Simulation summary

MgZr2N (R3m), (11-20) surface, 6.5 Å film by GGA-PBEsol -> surface energy 1.74 J m⁻²